Computed values

Within r²SCAN on HSE06 geometries, Zn on B's site in BN [F-43m] (charge 0, spin 1/2, about C3v symmetry) is found to have a N↑ − N↓ summed over all B atoms of -0.01 electrons, a N↑ − N↓ summed over all N atoms of 0.92 electrons and a N↑ − N↓ summed over all Zn atoms of 0.09 electrons.